Simulation summary

Ba3Cu2O6 (I4/mmm), (101) surface, 11.5 Å film by vdW-DF-cx -> average DOS within approximately ±0.2 eV of the Fermi level 0.770 states/eV per atom
Bi<sub>2</sub>Sb<sub>4</sub>SeTe<sub>8</sub> (Cm) by HSEsol -> calculated minimum direct band gap 0.580 eV, hole eff. mass (directional harmonic avg.) 0.178 m_e